[rVV10] C12H16HgN2S8 (space group C2/m): electron effective mass m* = 1.44 m0
[DFT (r2SCAN)] Rb2AgTlF6 (space group C2/m), +2% uniaxial strain along [100]: V/N = 18.2 A^3/atom
[DFT (LDA)] orthorhombic YMnC2 (space group Cmcm, no. 63), parallel spin configuration: density of states within about 0.4 eV of the Fermi energy = 0.542 states/eV per atom, spin polarization near E_F = -0.33 %, largest on-site spin moment = 1.326 Bohr magnetons
[DFT (r2SCAN)] MnGa6 (space group Cmcm) (remark: doubtful: it includes the strain energy of another functional's geometry): E_f = 0.05 eV atom⁻¹
[SCAN] cubic Ti3Ge (space group Pm-3n, no. 223) (remark: doubtful: it includes the strain energy of another functional's geometry): E_f = -0.46 eV atom⁻¹
[SG4] tetragonal LiAg2TaSe4 (space group I-4, no. 82), -3% [100] uniaxial strain (remark: doubtful): hole conductivity effective mass (directional harmonic mean) = 1.299 m0
[DFT (r2SCAN)] Cs2BaO2 (space group P-1): density = 4.839 g/cc, mean nearest-neighbour distance = 2.662 Å, a = 7.718 Å, cell parameter along the b axis = 8.314 Å, c-axis length = 10.46 Å, mean bond length between the Ba site and its 3 nearest neighbours = 2.560 Å
[hybrid DFT (HSE06)] CuZrPO5 (space group C2/c): calculated minimum direct band gap = 3.896 eV